crystal & space group & system & method & remark & result \\
\hline
(100) Cu2GeSSe2 surface & Imm2 & 11.7 Å film & mBEEF & doubtful: it includes the strain energy of another functional's geometry & surface energy 0.27 J/m2 \\
(11-20) SrAl2Ge2O8 surface & P-3 & 8.0 Å film & PBEsol & - & surface energy 1.29 J/m2 \\
indium tin antimonide (InSnSb) & R3m & - & r2SCAN & - & calculated band gap 0.00 eV \\
vanadium palladium gold sulfide (V2PdAuS4) & P-3m1 & Mn incorporated on the vanadium sublattice, 1 in 8 & r2SCAN & - & lattice constant a 3.164 Å; lattice constant c 15.00 Å; mean distance from the doped site to its 6 nearest neighbours 2.296 Å; change in volume per atom -0.792 % \\